{"compound": "Li2InGaSe4", "space_group": "I-4", "system": "neutral In vacancy, 40-atom cell, from the pure elements", "method": "DFT-r2SCAN", "formation energy E_f [eV]": 5.25}
{"compound": "Ge₅Si", "space_group": "C2, no. 5", "system": "neutral interstitial Cu atom (Cuᵢ), 48-atom supercell, Si-rich conditions", "method": "PET-OMat-S (machine-learned potential)", "formation energy E_f [eV]": 0.48}